DFT results

## Mg5CdS6 (C2/m), S_{Cd}, growth conditions most conducive to defect formation
r²SCAN with HSE06 band edges results
remark: further charges may be stable
formation energy (E_F = E_g/2): 1.88 eV